Simulation summary

hybrid DFT (HSE06) run on tetragonal AuIn3Ti4 (1 1 0) surface (space group P4/mmm, #123), film 6.2 angstroms in thickness finished: calculated E_gap = 0.00 eV
hybrid DFT (HSE06) run on GePtSi2Zr2, (100) film, ≈8-Å-thick layer with the outermost Ge substituted by Ti, indices in the ordered crystal's lattice basis finished: calculated E_gap = 0.00 eV
evGW0@r²SCAN run on Au2N4TeSe (space group P1) finished: calculated E_gap = 2.29 eV
MGGAC run on monoclinic RuSeTe (space group P21/c, #14) finished: calculated E_gap = 1.16 eV
BLYP run on tetragonal Ru3Ti2Y (1 1 0) surface (space group P4/mmm, #123), film 8.8 angstroms in thickness finished: calculated E_gap = 0.00 eV
DFT (r2SCAN) run on Zr2Co2Au (space group P4/mbm), (100) surface, 6.9 Å film finished: calculated E_gap = 0.00 eV
DFT (LDA) run on orthorhombic CdTe (space group Pnma, #62) finished: calculated E_gap = 0.73 eV; vs experiment: CdTe (F-43m): band gap = 1.45 eV (bulk)
hybrid DFT (HSE06) run on orthorhombic AgCu3 (0 0 1) surface (space group Imma, #74), film 14.7 angstroms in thickness finished: calculated E_gap = 0.00 eV
DFT-PBEsol run on orthorhombic As2La4STe (1 1 0) surface (space group Imma, #74), film 6.1 angstroms in thickness finished: calculated E_gap = 0.00 eV
hybrid DFT (HSE06) run on orthorhombic O3Rh2 (0 1 0) surface (space group Pbcn, #60), film 10.3 angstroms in thickness finished: calculated E_gap = 0.69 eV; vs experiment: bulk O3Rh2 (I, R-3c): band gap = 1.4 eV
HSE12s run on CuGa2AsTe2 (space group I-4m2), (100) surface, 8.3 Å film finished: calculated E_gap = 0.67 eV
N12-SX run on Cs2PbF2Cl2 (space group I4/mmm) finished: calculated E_gap = 4.63 eV
DFT-PBEsol run on tetragonal Co2InNb2 (1 0 0) surface (space group P4/mbm, #127), film 14.0 angstroms in thickness finished: calculated E_gap = 0.00 eV
HSEsol run on monoclinic CoFeSb4 (1 1 0) surface (space group P2/m, #10), film 11.2 angstroms in thickness finished: calculated E_gap = 0.00 eV
hybrid DFT (HSE06) run on tetragonal GaIn2P2Sb (1 0 0) surface (space group I-4m2, #119), film 10.5 angstroms in thickness finished: calculated E_gap = 0.98 eV
hybrid DFT (HSE06) run on tetragonal PPd4 (1 1 0) surface (space group I41/a, #88), film 5.4 angstroms in thickness finished: calculated E_gap = 0.00 eV